Computed values

formula	space group	system	theory	remark	calculated band-gap energy [eV]
AlBaAsPO<sub>8</sub>	P3m1	-	DFT-r2SCAN	-	0.00
Cu<sub>4</sub>MnSc<sub>5</sub>	P4/mmm	(101) face, 12.5 Å film	DFT-HSE06	-	0.00
Fe3Sn	-	(10-10) film, about 9 Å thick	DFT-PBEsol	-	0.00
ScPtCu	I4mm	-	DFT-HSE06	-	0.00
PdSc<sub>6</sub>Si<sub>2</sub>	P-62m	(10-10) face, 12.6 Å film	DFT-PBEsol	-	0.00
Au<sub>5</sub>Cu	P2/m	-	mBEEF	-	0.00
RbO4Br	Pnma	(100) surface, 9.4 Å film	DFT-HSE06	-	5.81
PoHgSe<sub>2</sub>	C2/m	free-standing 2D crystal, 1 layer	HSE06+D3	-	2.24
Zr3Ni2Si4	C2/m	(110) surface, 10.8 Å film	DFT-HSE06	-	0.00
SrAuAg	P-6m2	(11-20) surface, 9.4 Å film	DFT-HSE06	-	0.00
AlInSrTe<sub>4</sub>	P4/nbm	(100) face, 8.2 Å film	DFT-HSE06	-	2.28
Zn<sub>3</sub>CdS<sub>3</sub>Te	Cm	(010) face, 9.9 Å film	DFT-HSE06	-	2.67
AuLiP<sub>2</sub>	C2/m	(010) face, 8.0 Å film	TM	-	0.00
Al<sub>2</sub>CuAg<sub>2</sub>	Imm2	(010) face, 5.6 Å film	DFT-PBEsol	-	0.00
Zn<sub>2</sub>SrK<sub>2</sub>Se<sub>3</sub>S	Cm	-	DFT-HSE06	-	2.58
Au<sub>3</sub>Pd<sub>4</sub>Sc	I4/mmm	(100) face, 4.1 Å film	DFT-HSE06	-	0.00
Sb<sub>4</sub>As<sub>2</sub>SeS<sub>2</sub>	C2/m	-	HLE17	-	0.00
Sc4CoPd2Zn	R-3m	(10-10) surface, 4.0 Å film	DFT-HSE06	-	0.00
Sn<sub>2</sub>SbSe<sub>4</sub>	Fdd2	(100) face, 6.9 Å film	DFT-HSE06	-	0.00
Y2IrNiAl	Imm2	-	DFT-HSE06	-	0.00
Ag<sub>2</sub>GeSTe<sub>2</sub>	Cmc2<sub>1</sub>	-	DFT-PBEsol	-	0.00
HfLi<sub>2</sub>Na<sub>2</sub>O<sub>4</sub>	C2/m	(001) face, 18.4 Å film	DFT-PBEsol	doubtful: two programs disagree under PBEsol	3.11
NbSiC<sub>2</sub>	Pmn2<sub>1</sub>	-	DFT-r2SCAN	-	0.00
VTaRu<sub>2</sub>O<sub>8</sub>	Imm2	-	DFT-PBEsol	-	0.00